First-principles data

[r2SCAN-D4//ωB97X-D3(BJ)] the gas-phase dissociative ionization e⁻ + PtO(OH)2 → Pt(OH)2 + O⁺ + 2 e⁻ (remark: not checked against measurements; a ground state's spin is unsure): thermochemical threshold energy at 0 K = 17.17 eV
[r2SCAN+rVV10] tungsten (110) surface with a quarter of its top-layer atoms replaced by nickel (remark: the added element's arrangement is assumed): d-band centre of top-layer Ni relative to the Fermi level = -1.64 eV, d-band centre of top-layer W relative to the Fermi level = -0.04 eV
[rev-vdW-DF2] reaction Mo(N(CH3)2)4(g) + 8/7 HCHO(g) → Mo(s) + 24/7 HN(CH3)2(g) + 4/7 HCN(g) + 8/7 CO(g) + 4/7 CH3(g) (remark: this method missed its lab check, putting depositions too far uphill): electronic reaction energy = 1.00 eV, reaction free energy with each gas at 1 bar (200 °C) = -1.76 eV, reaction free energy with each gas at 1 bar (300 °C) = -2.30 eV, reaction free energy with each gas at 1 bar (400 °C) = -2.84 eV
[r2SCAN + T-matrix and Boltzmann transport] rocksalt magnesium oxide, P_O, uncharged, spin moment 1 μB per defect, 1e20 defects per cm³ (remark: this method missed its lab check; leaves out scattering by the defect's spin or reorientation; the change in the bonds probably reaches beyond the atoms calculated): lattice thermal conductivity at 300 K (free paths limited by boundaries to 20 nm) = 14.3 W/(m K), lattice thermal conductivity at 300 K (free paths limited by boundaries to 100 nm) = 20.6 W/(m K), lattice thermal conductivity at 300 K (free paths limited by boundaries to 1000 nm) = 26.7 W/(m K)
[RPBE//rev-vdW-DF2] decomposition of surface-bound SiHF to SiF* and H* on Ru/Si-terminated CsCl-type RuSi (110) (remark: not checked against measurements): reaction energy (each species adsorbed separately) = 0.06 eV
[r2SCAN with HSE06 band edges] GaAl7N8 in Cm, Ni on Ga's site, an ordered alloy (remark: such peaks were too low in GaN; this method missed its lab check on levels): emission peak if radiative (electron capture at charge 0) = 2.05 eV
[PBEsol on HSE06 geometries] HZO (HfZrO₄) in Pc, no. 7, C_O-v_O associate, polar orthorhombic phase, Hf and Zr in alternate (001) planes, charge -1, spin 1/2, on the O site with 1 Hf and 2 Zr at a mean 2.11 Å and the O site with 2 Hf and 2 Zr at a mean 2.19 Å, about C1 symmetry, nucleus: Hf with 6 O at 2.09 to 2.29 Å and 1 C at 2.15 Å, 6.14 Å from the atom with the most spin (remark: this charge is never the stable one): net spin on the atom (in its Voronoi cell) = 0.019 electrons
[r2SCAN] 2H-aluminum nitride, B_Al-v_N associate, defect charge of -1 (remark: such values missed their lab check, which had only other elements): initial-state Al 2p binding-energy shift from the perfect crystal (one atom 1.8 Å from the defect's centre) = -0.45 eV, initial-state Al 2p binding-energy shift from the perfect crystal (mean over 2 atoms 2.5 Å from the defect's centre) = -0.28 eV, initial-state Al 2p binding-energy shift from the perfect crystal (one atom 2.7 Å from the defect's centre) = -0.29 eV, initial-state Al 2p binding-energy shift from the perfect crystal (one atom 2.9 Å from the defect's centre) = -0.31 eV, initial-state Al 2p binding-energy shift from the perfect crystal (one atom 3.5 Å from the defect's centre) = -0.23 eV, initial-state Al 2p binding-energy shift from the perfect crystal (one atom 3.6 Å from the defect's centre, the lower in value of 2 sorts there) = -0.96 eV
[B2GP-PLYP-D3(BJ)//ωB97X-D3(BJ)] gas-phase electron-impact dissociative ionization SbOCl + e⁻ → Cl⁺ + SbO + 2e⁻ (remark: not checked against measurements): thermochemical threshold energy at 0 K = 16.23 eV
[harmonic transition-state theory on RPBE//rev-vdW-DF2] reaction Sc(CH3NC(CH3)NCH2)Cp2* → ScCp2* + CH3NC(CH3)NCH2* on Al/Sc-terminated Al3Sc(111) (remark: the barrier may be far too high, as the path may not begin at the reactant's lowest pose): log10 of the forward rate constant in s⁻¹ (200 °C) = -1.2, log10 of the forward rate constant in s⁻¹ (300 °C) = 1.0, log10 of the forward rate constant in s⁻¹ (400 °C) = 2.5, log10 of the backward rate constant in s⁻¹ (300 °C, per site at unit coverages) = 2.1
[transition-state theory on optB88-vdW//r2SCAN+rVV10] OH-covered Cu₂O(100) (5.6 bridging OH per nm²), a model for native Cu oxide, tricarbonyl(trimethylenemethane)ruthenium adsorbed on a full inhibitor layer of (dimethylamino)trimethylsilane (bound by SiMe3(NMe2) + H* → SiC3H9* + C2H7N; 2.8 per nm²), less one molecule per cell,, 10 Pa gas pressure, 1.43 nm² cell (remark: not checked against measurements; with estimated vibrations): log10 of the equilibrium fractional coverage by the intact molecule, ignoring reactions (250 °C) = -5.9
[r2SCAN] RhAl (CsCl prototype), Σ3 (112)[11̄0] symmetric tilt grain boundary, Si on Al site, 0.87 nm² per solute atom (remark: not checked against measurements): Rice-Wang change in the work of separation per solute atom (negative if embrittling) (solute at its most stable site on either fracture surface) = -0.64 eV, change in the work of separation per area (solute at its most stable site on either fracture surface) = -0.12 J/m², free-surface segregation energy from a substitutional site in bulk RhAl (negative if bound) (solute at its most stable site on either fracture surface) = -1.00 eV
[DD-RSH-CAM] ZrO2 in Pca21, C on Zr's site (remark: the carriers may be the host's own; a charge may not be stable): transition level above valence band (+2/0) = 1.69 eV, transition level below conduction band (+2/0) = 4.77 eV
[r2SCAN] 4H-silicon carbide in P6₃mc, no. 186, Cr_Si, 4H, Si(h) site, neutral charge state, 2 unpaired electrons: on-site force constant of Cr (softest direction) = 21.8 eV/Å², on-site force constant of Cr (intermediate direction) = 22.1 eV/Å², on-site force constant of Cr (stiffest direction) = 22.1 eV/Å²
[binary-encounter-Bethe (BEB) theory on Hartree-Fock orbitals with an ωB97M-V threshold] gaseous ScH, name: scandium monohydride (remark: not checked against measurements; its ionization threshold is unsure; Hartree-Fock's electronic state may differ from DFT's; a ground state's spin is unsure; spin-contaminated): total electron-impact ionization cross section at 8 eV = 0.758 Å², total electron-impact ionization cross section at 10 eV = 1.55 Å², total electron-impact ionization cross section at 12 eV = 2.50 Å², total electron-impact ionization cross section at 15 eV = 3.63 Å², total electron-impact ionization cross section at 20 eV = 4.78 Å², total electron-impact ionization cross section at 30 eV = 5.66 Å²
[ωB97M-V//r2SCAN+rVV10 with a CCSD(T) cluster correction] α-cristobalite SiO2(101) with 4.9 single silanols per nm², reaction O-H* + AlEt3 → O-AlEt2* + C2H6 (first ligand exchange), 1.63 nm² cell (remark: r2SCAN+rVV10 missed its lab check on barriers): activation barrier (from the adsorbed state) = 0.69 eV, transition-state energy (relative to the separated reactants) = -0.65 eV, reverse barrier (from the adsorbed products) = 1.88 eV